Computed values

Bi_Y in YAl3N4 (Cm, #8) (chemically ordered alloy) was studied in DFT-r2SCAN, where its nearest-neighbour Bi–N distance, charge state -1 equals 2.29 Å and its off-centre displacement of the Bi atom at charge -1 equals 0.28 Å.
NH2NH on I/Mo(110) at an I precoverage of 5.3 atoms/nm² (slab cell with a surface area of 1.12 nm²) was studied in optB88-vdW//rev-vdW-DF2 (remark: the same calculation in rev-vdW-DF2 missed its lab check on clean surfaces), where its ΔE_form (ref. NH3(g) and H2(g)) equals 0.17 eV and its ΔE_ads relative to the clean surface (positive = weaker adsorption) equals 0.57 eV.
Within DFT-r2SCAN, BAs (space group F-43m) doped with Ge to 1.1×10²¹ cm⁻³ (3.12% substitution of B) (neutral dopants in a periodic supercell, undoped r2SCAN lattice parameters) (remark: not checked against measurements) is found to have an average linear lattice expansion if the cell were free to relax of 0.592 %, a (Δa/a)/N_dopant of 5.18 Å3 and a computed band gap change due to dopant-induced lattice strain alone of 0.019 eV.
Al_Sc in cubic Sc2O3 (C1 geometry, q = +1) was studied in DFT-r2SCAN, where its length of the shortest Al–O bond at the defect center equals 1.821 Å and its net integrated spin magnetization equals 1 Bohr magnetons.
Interstitial O in HfZrO4 (Pc) (net spin 1 μB at charge +1 and 0 μB at charge 0) was studied in HISS (remark: one charge is never the lowest (negative U); such values missed their lab check), where its vertical emission energy for radiative electron capture at charge state +1 equals 3.75 eV.
Within r²SCAN with semicore states, an O atom (bonded to 4 In at 2.13 to 2.26 Å) in a-In-Zn-O (cation ratio In:Zn = 2:1) (melt-quench model no. 3, without defects) (remark: such values missed their lab check; a learned potential made the glass) is found to have a ¹⁷O quadrupolar coupling constant C_Q of -2.98 MHz.
The reaction O-Cu(acac)* + H2O → O-Cu(OH)* + Hacac (co-reactant's ligand exchange; following O-H* + Cu(acac)2 → O-Cu(acac)* + Hacac; the grafted Cu is bonded to one O of the surface) on SiO2(101) surface (α-cristobalite) bearing 4.9 OH/nm² as single silanols (in-plane supercell area 1.63 nm²) was studied in r²SCAN+rVV10, where its length of the newly formed Cu-O bond in the product equals 1.82 Å and its length of the newly formed H-O bond in the product equals 0.97 Å.
Cr_B in zinc-blende BN (charge -2, spin 5/2, about Td symmetry, nucleus: Cr with 4 N at 1.88 Å, part of the defect and with the most spin) was studied in PBEsol on HSE06 geometries (remark: not checked against measurements), where its eQV_zz/h at the ⁵³Cr nucleus equals 0.00 MHz.
C on O's site next to a vacancy of O in alpha-Al2O3 (R-3c) (net spin 1 μB at charge +3 and 0 μB at charge +2) was studied in DD-r²SCAN (remark: it has rearranged away from the named sites; one charge is never the lowest (negative U)), where its generalized coordinate change ΔQ, charge states +3/+2 equals 1.73 amu^½ Å and its largest atom displacement on changing charge state, +3/+2 equals 0.22 Å.
the elementary step N2H4* → NH2NH* + H* on EtCp-covered Rh(111) (1.9 EtCp nm⁻²) (slab cell with a surface area of 1.57 nm²) was studied in optB88-vdW//rev-vdW-DF2 (remark: the same calculation in rev-vdW-DF2 missed its lab check on clean surfaces' barriers; the clean surface's cell may differ in width), where its transition-state destabilization relative to the clean surface, both energies referenced to the gas (positive = less stable) equals 0.39 eV.
Within LAK on r²SCAN geometries, an O atom (bonded to 2 Ga and 1 Zn; 3.64 Å from the defect) at interstitial H (charge -1; as a hydroxyl; nearest metals Ga at 2.4 Å, Ga at 2.5 Å, Ga at 2.6 Å, Ga at 2.6 Å and Ga at 2.9 Å) in a-Ga-Zn-O (cation ratio Ga:Zn = 5:1) (remark: such values missed their lab check; a learned potential made the glass; metals trap two of the electrons; includes a lasting rearrangement of the glass) is found to have a ¹⁷O quadrupolar coupling constant C_Q of 4.21 MHz.
A surface W atom (bonded to 10 W, and to S of the adsorbate; level with the adsorbate-free surface's top heavy atom; one of 3 alike) beside reacted SF4 (split into S (on W) and 4 × F (on W)) on bare W(110) (coverage 0.88 per nm²) was studied in PBEsol ΔSCF on r²SCAN+rVV10 geometries (remark: its lab check passed, but had no case like this; other products may be lower), where its BE(W 4f7/2) relative to the Fermi edge with single-line experimental calibration equals 31.28 eV and its W 4f7/2 binding energy shift relative to the substrate peak equals -0.11 eV.
N on O's site next to N on O's site in cubic Y2O3 (Ia-3) (in its lowest form at each charge) was studied in DD-r²SCAN (remark: the supercell may bias an open shell's anisotropy; not checked against measurements), where its (dE_f/dε_∥)_min over orientations, (001) biaxial strain, tension positive, q = +2, EF = E_VBM equals -129 meV/%, its (dE_f/dε_∥)_max over orientations, (001) biaxial strain, tension positive, q = +2, EF = E_VBM equals 43 meV/%, its strain derivative of the defect formation energy for uniaxial stress along [110] (tensile strain positive), charge state +2, EF at the VBM, minimum over defect orientations equals -52 meV/% and its max ∂E_form/∂ε for [110] uniaxial stress, tension positive, maximum taken over orientations, charge state q = +2, εF = VBM equals 53 meV/%.
Within harmonic transition-state theory on optB88-vdW//rev-vdW-DF2, the reaction Hf(N(CH3)2)4* → Hf(CH3NCH2)(N(CH3)2)3* + H* on Si-terminated HfSi(210) (axes b < c < a) (remark: the same calculation in rev-vdW-DF2 missed its lab check on barriers) is found to have a log10 of the rate constant of the forward reaction in s⁻¹ at 200 °C of 4.9, a log10 of the rate constant of the forward reaction in s⁻¹ at 300 °C of 6.3, a log10 of the rate constant of the forward reaction in s⁻¹ at 400 °C of 7.3, a lg(k_rev/s⁻¹) at 300 °C, site-normalised, unit coverages of 4.1 and a log10 of the reactive sticking coefficient at 300 °C of 0.0.
An O atom (bonded to 2 In and 1 Ga; 3.14 Å from the defect) at an O vacancy with one H 2.8 Å away (charge -1; as H on metal; the missing O was bonded to 4 In; the metals nearest to the vacant site are In at 1.7 Å, In at 2.0 Å, In at 2.2 Å, In at 2.4 Å and Ga at 3.4 Å) in amorphous 3:2:1 indium-gallium-zinc oxide was studied in HSE06 on r²SCAN geometries (remark: such values missed their lab check; a learned potential made the glass; it may ionize in a larger cell; metals trap two of the electrons, and in HSE06 such forms are almost never as stable as charge +1), where its ¹⁷O quadrupolar coupling constant C_Q equals 5.15 MHz.
Within PBEsol with a finer k-mesh on r²SCAN+rVV10 geometries, a shorted MIM capacitor with a wurtzite Al0.86B0.14N(0001) dielectric and Rh(111) electrodes (8 cation layers thick, ordered alloy with minority cations in zigzag chains, fcc Rh strained to match the film, abrupt interfaces, single domain) (remark: the same calculation in r2SCAN+rVV10 missed its lab check; includes any change in the interface's bonding) is found to have a switching-induced shift of the electron injection barrier (P away from minus toward the electrode) of 0.80 eV.